With r2SCAN+U, we obtain for triclinic Fe3MoO6 (iron molybdenum oxide) (No. 2) a computed band gap of 1.4 eV.
Calculations on orthorhombic Sc2GaN3 (scandium gallium nitride) (No. 44) with r2SCAN yield a computed band gap of 0.4 eV.
Calculations on cotunnite-type CaF2 with an optimally tuned hybrid yield a computed band gap of 13.0 eV. When CaF2 (fluorite, Fm-3m) is measured, the band gap is 12.0 eV.
Calculations on MgMo3Co4Ge4 (I-42m) with HSE06 yield a computed band gap of 0.7 eV.